Calculated properties

* C10H2F4O2S [P-1], at a pressure of 4 GPa: rVV10 calculated minimum direct energy gap 2.849 eV
* C2Cl3N [Cmc21], at a pressure of 3 GPa: DFT-LDA calculated minimum direct energy gap 4.195 eV